Computed values

crystal; case; method; remark; result
aqueous cleavage of the Si-N bond of SiH-NH at a corner of the cage Si4(NH)6, whose other corners bear H (a cluster model of silicon nitride) by acid hydrolysis with H3O⁺; 3 extra explicit H2O, [etchant] = 1 M, associative pathway; PBE0-D3(BJ)/SMD//B3LYP-D4; "this method missed its lab check; a structure keeps a stray imaginary mode"; Gibbs energy of the second intermediate relative to the separated reactants (adduct, 25 °C) -31.0 kJ/mol
breaking of the Si-Ge bond in a cluster model of SiGe, Si(GeH3)2(OH)-GeH3, on reaction with HF2⁻ in the aqueous phase; 3 extra explicit H2O, [etchant] = 1 M, associative pathway; r2SCAN-D4/SMD//B3LYP-D4; "this method missed its lab check; a structure keeps a stray imaginary mode"; Gibbs energy of the second intermediate relative to the separated reactants (with the bond broken and a new group on the center, 25 °C) 35.5 kJ/mol
the aqueous cleavage of the Si-O bond of Si(OH)3-OSi(OH)3 (a cluster model of SiO2) by water (helped by H3PO4); 3 further explicit waters, etchant at 1 mol/L, associative path; LC-ωPBE-D3(BJ)/SMD//B3LYP-D4; "this method missed its lab check; a structure keeps a stray imaginary mode"; Gibbs energy of the second intermediate relative to the separated reactants (adduct, 25 °C) 75.8 kJ/mol
aqueous cleavage of the Si-Ge bond of Si(OSiH3)3-GeH3 (a cluster model of SiGe under its native oxide) by HF; 3 extra explicit H2O, [etchant] = 1 M, associative pathway; ωB97M-V/SMD//B3LYP-D4; "this method missed its lab check; a structure keeps a stray imaginary mode"; Gibbs energy of the second intermediate relative to the separated reactants (with the bond broken and a new group on the center, 25 °C) 36.4 kJ/mol
acid hydrolysis of the Si–O bond in the SiO2 cluster model Si(OSiH3)2(OH)-OSiH3 by aqueous H3O⁺; 3 extra explicit H2O, [etchant] = 1 M, associative pathway; r2SCAN-D4/SMD//B3LYP-D4; "this method missed its lab check; a structure keeps a stray imaginary mode; probably too high, as the hydronium must stay beside the bond"; Gibbs energy of the second intermediate relative to the separated reactants (adduct, 25 °C) 82.4 kJ/mol
Si-N bond breaking by acid hydrolysis (H3O⁺ in water, Si3N4 cluster model SiF3-NHSiH3); 3 extra explicit H2O, [etchant] = 1 M, associative pathway; ωB97M-V/SMD//B3LYP-D4; "this method missed its lab check; a structure keeps a stray imaginary mode; probably too high, as the hydronium must stay beside the bond"; Gibbs energy of the second intermediate relative to the separated reactants (adduct, 25 °C) 5.4 kJ/mol